Calculated properties

crystal & system & functional & remark & Bader charge of Re [e] & Re Bader volume [Å3] & on-site magnetic moment of Re [Bohr magnetons] & nearest-neighbour distance from Re [Å] \\
\hline
amorphous Ta$_{75}$Si$_{25}$ with one Ta atom replaced by Re & mean over sites & r²SCAN & a learned potential made the glass & -1.25 & 20.4 & 0 & 2.43 \\